[r2SCAN meta-GGA] (100)-oriented HfNbNO3 surface (P2_1, no. 4), d_slab = 5.0 Å: ionization potential = 7.2 eV
[GGA-PBE] L12 VPt3, neutral vanadium vacancy, 32-atom supercell: average displacement of first-nearest-neighbor atoms away from the defect site = 0.010 Å, maximum host-atom displacement = 0.010 Å
[SevenNet-0 (machine-learned potential)] (101)-oriented CoNiSi4 surface (P4/mmm, no. 123), d_slab = 12.3 Å: surface energy per unit area = 0.8 J m⁻²
[GGA-PBE] MgZnRh4O8 (F-43m, no. 216): mass per unit volume = 6.525 g/cc, ⟨dNN⟩ = 2.038 Å, unit-cell parameter a = 8.620 Å, mean interatomic distance between zinc and its 4 nearest neighbouring atoms = 2.029 Å, mean interatomic distance between magnesium and its 4 nearest neighbouring atoms = 2.024 Å
[GGA-PBEsol] Zn5S3Se2 (Cm), neutral S vacancy (site 3 of 3), 30-atom cell, from the pure elements: formation enthalpy = 3.8 eV
[GGA-PBEsol] ordered Ta0.5Nb0.5N (Pmm2, no. 25), oxygen dopant on a nitrogen site (next to 2 Nb and 4 Ta), 6.25% O substitution: unit-cell parameter a = 2.868 Å, b-axis length = 2.927 Å, unit cell dimension c = 5.074 Å, ⟨dNN⟩ (dopant site, 6-fold coordination) = 2.242 Å, per-atom volume change ΔV/V0 = 0.111 %
[DFT-LDA] MoVS2Se2 (P-6m2, no. 187), neutral vanadium vacancy, 24-atom supercell: DOS within ~0.4 eV of EF = 0.448 states/eV per atom, net spin magnetization integrated over the cell = 0.000 μ_B, highest spin magnetic moment among all atomic sites = 0.000 μ_B
[rev-vdW-DF2] Zn3SSe2 (P3m1, no. 156), neutral sulfur vacancy, 24-atom cell, chemical potentials of the pure elements (remark: doubtful: it includes the strain energy of another functional's geometry): formation enthalpy = 3.8 eV